formula; symmetry; system; theory; remark; result
Cu2MgSiSe2S2; Fmm2, #42; -; r2SCAN meta-GGA; -; "Cu RMS displacement per axis at 0 K 0.054 Å; Mg RMS displacement per axis at 0 K 0.062 Å; Si RMS displacement per axis at 0 K 0.048 Å; Se RMS displacement per axis at 0 K 0.043 Å; S RMS displacement per axis at 0 K 0.051 Å"
Ca2LaPt; Cmcm; -; r2SCAN meta-GGA; -; principal component of the electric field gradient at the lanthanum site 3.98 ×10²¹ V/m²
La2RuIrIn4; Amm2, #38; -; r2SCAN meta-GGA; -; "size of the Ir NMR quadrupolar coupling CQ 761 MHz; position of the highest-frequency peak in the iridium NQR spectrum 381 MHz"
CaFeCl6; C2/c, #15; -; r2SCAN+U+rVV10; -; "electron effective mass parallel to the layers 28 mₑ; density-of-states mass of conduction electrons 8.0 mₑ; conduction-band effective DOS at room temperature 5.7e+20 per cm³; energy distance to the next-lowest conduction band with the same spin orientation 0.00 eV; effective hole mass 3.7 mₑ; in-plane effective mass of holes 5.9 mₑ"
V5CAs3; P63/mcm, #193; -; r2SCAN meta-GGA; -; Curie-Weiss temperature θCW 171 K
MnNBr3; C2/m, #12; -; r2SCAN+U+rVV10 shifted to the HSE06 gap; -; index of refraction at 589 nm 1.92
Ag3RuO4; P4122, #91; -; r2SCAN+SOC; -; "mL(Ru) with spins along the c direction -0.005 μB; ruthenium orbital moment m_orb for S ∥ a -0.004 μB"
HfPtAu; P4/mmm, #123; -; r2SCAN meta-GGA; -; "principal component of the electric field gradient at the platinum site -20.3 ×10²¹ V/m²; EFG asymmetry parameter η at the Pt site 0.00; principal component of the electric field gradient at the gold site -11.7 ×10²¹ V/m²; EFG asymmetry parameter η at the Au site 0.00; size of the Au NMR quadrupolar coupling CQ 155 MHz; position of the highest-frequency peak in the gold NQR spectrum 77.5 MHz"
CaB5O7F3; Cmc21; at 600 K; r2SCAN meta-GGA; -; "lattice thermal conductivity along the a axis 2.2 W m⁻¹ K⁻¹; κL along b 1.2 W m⁻¹ K⁻¹; phonon thermal conductivity parallel to c 2.2 W m⁻¹ K⁻¹"
YIrGa6; P4/mmm; 193Ir Mössbauer spectrum; r2SCAN meta-GGA; -; "ΔEQ(Ir) 0.83 mm/s; principal component of the electric field gradient at the iridium site 5.38 ×10²¹ V/m²; EFG asymmetry parameter η at the Ir site 0.00"
YSc2In3Se6; C2/m; Zr on Y's site; HSE06 hybrid DFT; -; "(+/0) CTL above the VBM 0.38 eV; (+/0) CTL below the CBM 0.35 eV; (0/−) CTL above the VBM 0.69 eV; (0/−) CTL below the CBM 0.03 eV"
Al(111) deposited on LiTaO3(11−20); -; -; r2SCAN+rVV10; this method failed its lab check; "W_sep 1.11 J m-2; work of adhesion (limited to the metal's work of cohesion) 1.11 J m-2; equilibrium wetting angle θeq 85 °"
HfVAs; Pnma, #62; -; r2SCAN meta-GGA; -; stiffness coefficient c13 36.9 GPa
KAuZrTe2Se; P21/m, #11; -; r2SCAN+rVV10; -; "principal component of the electric field gradient at the gold site 4.39 ×10²¹ V/m²; EFG asymmetry parameter η at the Au site 0.02"
SrAuSi; P213, #198; -; r2SCAN meta-GGA; -; "size of the Au NMR quadrupolar coupling CQ 473 MHz; position of the highest-frequency peak in the gold NQR spectrum 237 MHz; principal component of the electric field gradient at the silicon site -0.07 ×10²¹ V/m²; EFG asymmetry parameter η at the Si site 0.00"
Bi4GeTe6S; P-3m1, #164; p-type conduction; HSE06+SOC; -; "maximum S²σ/τ at room temperature 7.6 ×10¹⁰ W/(m K² s); maximum S²σ/τ at 600 K 12 ×10¹⁰ W/(m K² s); maximum S²σ/τ at 900 K 16 ×10¹⁰ W/(m K² s)"
Zr3NiIr2Ga3; P-62m, #189; -; r2SCAN meta-GGA; -; "principal component of the electric field gradient at the iridium site 43.2 ×10²¹ V/m²; EFG asymmetry parameter η at the Ir site 0.00; size of the Ir NMR quadrupolar coupling CQ 853 MHz; position of the highest-frequency peak in the iridium NQR spectrum 427 MHz"
Pb3BiV3O12; Cc; on the r2SCAN structure; G0W0@r2SCAN; -; calculated band-gap energy 4.15 eV
MnAuAl2; P4/mmm, #123; 197Au nuclear gamma resonance (NGR) spectrum; r2SCAN meta-GGA; -; "ΔEQ(Au) 0.38 mm/s; principal component of the electric field gradient at the gold site 3.59 ×10²¹ V/m²; EFG asymmetry parameter η at the Au site 0.00"
Ba2Ca2BiAsO; I4mm, #107; -; r2SCAN+SOC; The undoped crystal's own electrons and holes change the coefficient by 10 μV/K or more up to 10¹⁹ per cm³ at 600 K and up to 10¹⁹ at 900 K, and the second set's often at heavier doping and lower temperature too. Those values hang on the gap, and on giving electrons and holes the same relaxation time. r2SCAN usually makes a gap too narrow. HSE06 gives these bands a gap of 0.39 eV; "intrinsic Saa(300 K) -6 μV K⁻¹; intrinsic Saa(600 K) -1 μV K⁻¹"
ε1-Cu3Ge; -; neutral point defect v_Ge, at the Ge-rich extreme; r2SCAN meta-GGA; ends as Cu on Ge's site, 4.5 Å from a vacancy of Cu; change in net magnetic moment 0.0 μB
trigonal KLiSO4; -; p-type conduction; HSE06+SOC; -; "maximum S²σ/τ at 600 K 24 ×10¹⁰ W/(m K² s); maximum S²σ/τ at 900 K 22 ×10¹⁰ W/(m K² s)"
Gd3Pt; Pnma, #62; -; r2SCAN meta-GGA; -; "principal component of the electric field gradient at the platinum site 29.7 ×10²¹ V/m²; EFG asymmetry parameter η at the Pt site 0.42"
Y4AuTeSe2; P2/m, #10; -; r2SCAN+rVV10; -; "principal component of the electric field gradient at the gold site -24.7 ×10²¹ V/m²; EFG asymmetry parameter η at the Au site 1; size of the Au NMR quadrupolar coupling CQ 326 MHz; position of the highest-frequency peak in the gold NQR spectrum 188 MHz"
HfTe3; Cmcm, #63; -; r2SCAN+rVV10; -; daylight transmission at 10 nm thickness 45 %
Ba2MnPoO6; Fm-3m, #225; -; r2SCAN+U; -; "size of the Mn NMR quadrupolar coupling CQ 0.928 MHz; position of the highest-frequency peak in the manganese NQR spectrum 0.278 MHz; principal component of the electric field gradient at the polonium site -0.57 ×10²¹ V/m²"
Ta3Nb2Au; P4/mmm; -; r2SCAN meta-GGA; -; "principal component of the electric field gradient at the gold site -17.2 ×10²¹ V/m²; EFG asymmetry parameter η at the Au site 0.00"
Sr3Ir2O7; I4/mmm, #139; -; r2SCAN meta-GGA; -; DOS at EF with SOC 0.39 per eV per atom
Cu2WS4(001) on Cu3NbSe4(100); -; -; r2SCAN+rVV10; -; "W_sep 0.46 J m-2; interface dipole -1.09 eV"
Sm3Os; Pnma, #62; 189Os nuclear gamma resonance (NGR) spectrum; r2SCAN meta-GGA; -; "Os quadrupole coupling constant 10.08 mm/s; principal component of the electric field gradient at the osmium site 14.2 ×10²¹ V/m²; EFG asymmetry parameter η at the Os site 0.28"
In0.125Al0.4375Ga0.4375N/Al0.8125In0.1875N interface on GaN(0001); -; -; HSE06+SOC; the electron barrier from the first layer into the second missed its lab check; calculated Eg(In0.1875Al0.8125N) 3.908 eV
CaLaNi2Pt6B2; Cmmm; -; r2SCAN meta-GGA; -; "principal component of the electric field gradient at the boron site -0.27 ×10²¹ V/m²; EFG asymmetry parameter η at the B site 0.51; size of the B NMR quadrupolar coupling CQ 0.266 MHz; position of the highest-frequency peak in the boron NQR spectrum 0.139 MHz"